gas-phase dissociative ionization e⁻ + Hf(OMe)4(NHMe2) → Hf(OMe)4⁺ + HNMe2 + 2 e⁻ by ωB97M-V//ωB97X-D3(BJ) (remark: not checked against measurements) -> thermochemical threshold energy at 0 K 9.91 eV
gas-phase ion-pair formation e⁻ + AlH(SiMe3) → Al(SiMe3)⁺ + H⁻ + e⁻ by CCSD(T)//ωB97X-D3(BJ) (remark: not checked against measurements) -> thermochemical threshold energy at 0 K 8.21 eV
the gas-phase ion-pair formation e⁻ + 1-C4F8 → CF2CFCF2CF2⁺ + F⁻ + e⁻, parent molecule: octafluoro-1-butene by B2GP-PLYP-D3(BJ)//ωB97X-D3(BJ) (remark: not checked against measurements) -> thermochemical threshold energy at 0 K 10.58 eV
gas-phase dissociative electron attachment e⁻ + InCl2(Me-amd) → InCl2⁻ + Me-amd, Me-amd: N,N'-dimethylacetamidinato by B2GP-PLYP-D3(BJ)//ωB97X-D3(BJ) (remark: not checked against measurements) -> thermochemical threshold energy at 0 K 0.33 eV
gas-phase dissociative electron attachment e⁻ + SH(OEt) → SH + OEt⁻ by PBE0-D3(BJ)//ωB97X-D3(BJ) (remark: not checked against measurements) -> thermochemical threshold energy at 0 K 0.93 eV
gas-phase DEA reaction e⁻ + OsS → Os + S⁻ by B2GP-PLYP-D3(BJ)//ωB97X-D3(BJ) (remark: not checked against measurements; includes a large, rough spin-orbit shift) -> thermochemical threshold energy at 0 K 2.11 eV
gas-phase Cd(OH)⁺ production via e⁻ + Cd(OH)<sub>2</sub> → Cd(OH)⁺ + OH + 2e⁻ by CCSD(T)//ωB97X-D3(BJ) (remark: not checked against measurements) -> thermochemical threshold energy at 0 K 11.87 eV
gas-phase dissociative electron attachment e⁻ + RuCpH → RuH + Cp⁻ by r2SCAN-D4//ωB97X-D3(BJ) (remark: not checked against measurements) -> thermochemical threshold energy at 0 K 1.97 eV
gas-phase dissociative ionization e⁻ + InHEt2 → InHEt + C2H5⁺ + 2 e⁻ by ωB97M-V//ωB97X-D3(BJ) (remark: not checked against measurements) -> thermochemical threshold energy at 0 K 10.47 eV
Sb⁺ + I + 2e⁻ channel of gas-phase SbI electron ionization by ωB97M-V//ωB97X-D3(BJ) (remark: not checked against measurements; an atom's spin-orbit lowering may be too small) -> thermochemical threshold energy at 0 K 10.59 eV
dissociative (e,2e) reaction of gas-phase VOBr leading to neutral VBr and the O⁺ ion by B2GP-PLYP-D3(BJ)//ωB97X-D3(BJ) (remark: not checked against measurements) -> thermochemical threshold energy at 0 K 20.34 eV
the gas-phase dissociative ionization e⁻ + HfF2(NH2) → HfF2⁺ + NH2 + 2 e⁻ by PBE0-D3(BJ)//ωB97X-D3(BJ) (remark: not checked against measurements) -> thermochemical threshold energy at 0 K 12.05 eV
gas-phase dissociative electron attachment e⁻ + Rh(allyl)(CO)3 → Rh(CO)3⁻ + allyl by r2SCAN-D4//ωB97X-D3(BJ) (remark: not checked against measurements) -> thermochemical threshold energy at 0 K -0.33 eV
gas-phase dissociative electron attachment e⁻ + ZrCp(NH2) → Zr(NH2)⁻ + Cp by r2SCAN-D4//ωB97X-D3(BJ) (remark: not checked against measurements) -> thermochemical threshold energy at 0 K 3.98 eV
gas-phase dissociative ionization e⁻ + Sn(NHMe)(NEtMe) → Sn(NEtMe) + NHMe⁺ (rearranged) + 2 e⁻ by ωB97M-V//ωB97X-D3(BJ) (remark: not checked against measurements) -> thermochemical threshold energy at 0 K 8.83 eV
the gas-phase dissociative ionization e⁻ + Mg(OH)(OtBu) → Mg(OH)⁺ + OtBu + 2 e⁻ by PBE0-D3(BJ)//ωB97X-D3(BJ) (remark: not checked against measurements) -> thermochemical threshold energy at 0 K 11.40 eV